Computed values

| Compound | System | Method | Remark | Total spin population on the As atoms [electrons] | Total spin population on the Ga atoms [electrons] | Total spin population on the Ir atoms [electrons] |
|---|---|---|---|---|---|---|
| zinc-blende gallium arsenide | gallium-site iridium (Ir_Ga), defect charge +1, electron spin 1/2, point symmetry close to C_3v | PBEsol on HSE06 geometries | sensitive to the k-mesh | 0.41 | 0.24 | 0.35 |